Computed values

At the HSE06@PBE level, YBiTe₃ in R3m, #160 shows a computed smallest direct gap of 1.225 eV.